With DFT (r2SCAN), we obtain for HfTaN2 (R-3m) a transparency bandwidth above the lowest plasmon energy of 0.00 eV, a spectral width of the hyperbolic region of 0.00 eV, a C* value in CIELAB colour space of 3, a L* value of 94, a CIELAB a* of 1 and a CIELAB b* of 3.
Calculations on CaY3O2N2 (P4/mmm, #123) with DFT (r2SCAN) yield a transparency bandwidth above the lowest plasmon energy of 1.00 eV, a spectral width of the hyperbolic region of 0.00 eV, a C* value in CIELAB colour space of 49, a L* value of 32, a CIELAB a* of 49 and a CIELAB b* of -8.
Calculations on Sc5Zr2TiN8 (R-3m, #166) with DFT (r2SCAN) yield a transparency bandwidth above the lowest plasmon energy of 0.07 eV, a spectral width of the hyperbolic region of 0.00 eV, a C* value in CIELAB colour space of 24, a L* value of 44, a CIELAB a* of 23 and a CIELAB b* of -5.
Calculations on Mg2PdAgGeSb (R3m) with r2SCAN+rVV10 yield a transparency bandwidth above the lowest plasmon energy of 0.00 eV, a spectral width of the hyperbolic region of 0.00 eV, a C* value in CIELAB colour space of 44, a L* value of 56, a CIELAB a* of 42 and a CIELAB b* of -12.
Calculations on GaV2O4 (I41/amd) with DFT (r2SCAN) yield a transparency bandwidth above the lowest plasmon energy of 1.22 eV, a C* value in CIELAB colour space of 5, a L* value of 48, a CIELAB a* of -2, a CIELAB b* of -4 and a minimum plasma energy over polarizations of 0.24 eV.
With DFT (r2SCAN), we obtain for Ca3In4O8 (I4/mmm, #139) a transparency bandwidth above the lowest plasmon energy of 1.77 eV, a spectral width of the hyperbolic region of 0.00 eV, a C* value in CIELAB colour space of 65, a L* value of 35, a CIELAB a* of 63 and a CIELAB b* of 17.
Calculations on Ba6SrBi3F8 (P4mm, #99) with r2SCAN+rVV10 yield a transparency bandwidth above the lowest plasmon energy of 1.39 eV, a spectral width of the hyperbolic region of 1.79 eV, a C* value in CIELAB colour space of 52, a L* value of 52, a CIELAB a* of 45 and a CIELAB b* of 26.
With DFT (r2SCAN), we obtain for Y3S3Cl (Pm-3m, #221) a transparency bandwidth above the lowest plasmon energy of 0.29 eV, a spectral width of the hyperbolic region of 0.00 eV, a C* value in CIELAB colour space of 16, a L* value of 37, a CIELAB a* of -15 and a CIELAB b* of 3.
Calculations on Li12Mg4Pd5Ge5Te3 (R3m, #160) with r2SCAN+rVV10 yield a transparency bandwidth above the lowest plasmon energy of 0.00 eV, a spectral width of the hyperbolic region of 0.14 eV, a C* value in CIELAB colour space of 31, a L* value of 42, a CIELAB a* of 14 and a CIELAB b* of -28.
With DFT (r2SCAN), we obtain for HfN (P63/mmc) a transparency bandwidth above the lowest plasmon energy of 0.00 eV, a spectral width of the hyperbolic region of 0.00 eV, a C* value in CIELAB colour space of 9, a L* value of 85, a CIELAB a* of 0.00 and a CIELAB b* of 8.
With DFT (r2SCAN), we obtain for ZnSc8Hf6N15 (C2/m, #12) a transparency bandwidth above the lowest plasmon energy of 0.79 eV, a spectral width of the hyperbolic region of 0.00 eV, a C* value in CIELAB colour space of 55, a L* value of 37, a CIELAB a* of 52 and a CIELAB b* of -17.
Calculations on KSr3Ta4O12 (P4/mmm) with DFT (r2SCAN) yield a transparency bandwidth above the lowest plasmon energy of 3.05 eV, a spectral width of the hyperbolic region of 0.00 eV, a C* value in CIELAB colour space of 90, a L* value of 61, a CIELAB a* of 52 and a CIELAB b* of 73.